Computed values

[PET-OMat-S (machine-learned potential)] monoclinic Co2Cu4Al (C2/m): volume = 12 Å³/atom
[PBEsol] orthorhombic RuRhNiAg (Cmm2): volume = 14 Å³/atom
[PET-OMat-S (machine-learned potential)] hexagonal Y2N (P63mc): volume = 21 Å³/atom
[HSE06] rhombohedral CsOsBr6 (R-3m), under an applied pressure of 1 GPa: volume = 36 Å³/atom